hydroxylated monoclinic ZrO2(-111), with 4.5 bridging OH per nm², reaction C2H3O2* + H2O → AcOH + OH* at a full inhibitor layer of acetic acid (bound by AcOH + OH* → C2H3O2* + H2O; 4.5 per nm²), 1.33 nm² cell
functional: ωB97M-V//r2SCAN+rVV10
remark: r2SCAN+rVV10 missed its lab check on layers' densities and losses
E(adsorbed products) − E(separated reactants): 0.13 eV
reaction energy from the separated reactants to the separated products: 1.24 eV
desorption energy of the gaseous by-product: 1.11 eV